Computed values

r2SCAN+rVV10 gives a nearest-neighbor O_Te–O_Te pair on opposite sides of a free-standing 2H-MoTe2 monolayer (remark: a lower bound, as the guest's own compounds aren't counted; not checked against measurements) a ΔE_f, neutral charge state, Mo-rich, O supplied by O2 gas of -4.76 eV and a ΔE_f, neutral charge state, Te-rich, O supplied by O2 gas of -4.09 eV.
transition-state theory with Eckart tunneling on PBE0-D3(BJ)//ωB97X-D3(BJ) predicts that the gas-phase abstraction Cu(P(CH3)3)(acac) + H → Cu(CH3C(O)CHC(CH2)O)(P(CH3)3) + H2 (acac: acetylacetonate) (remark: not checked against measurements) has a log10 of the bimolecular rate constant in cm³/(molecule·s) at 100 °C (high-pressure limit) of -12.6, a log10 of the bimolecular rate constant in cm³/(molecule·s) at 200 °C (high-pressure limit) of -12.2, a log10 of the bimolecular rate constant in cm³/(molecule·s) at 300 °C (high-pressure limit) of -11.9 and a log10 of the bimolecular rate constant in cm³/(molecule·s) at 400 °C (high-pressure limit) of -11.7.
DD-r2SCAN gives Ti_Si–C_Si in 4H-SiC (in its lowest form at each charge) (remark: not checked against measurements) a lowest principal value of the force dipole tensor at defect charge q = 0 (positive when it dilates the crystal) of -11.1 eV, a second-largest principal component of the elastic dipole tensor for charge state 0 (positive if the defect expands the lattice) of -7.4 eV and a largest principal value of the elastic dipole tensor in charge state 0 (positive for lattice expansion) of -2.4 eV.
PBEsol ΔSCF on r2SCAN+rVV10 geometries predicts that a Cl atom (in Cl4Mo; bonded to Mo, and to 2 Ag of the surface) of the adsorbed product of the step MoCl5 → MoCl4* + Cl* on clean (111) surface of silver (coverage 0.87 per nm²) (remark: not checked against measurements; may be in another magnetic state; the product may have lower forms) has a Cl 2p3/2 BE shift (after adding the work function of the surface without adsorbates, reference: Cl attached to H in HCl vapor) of -5.47 eV.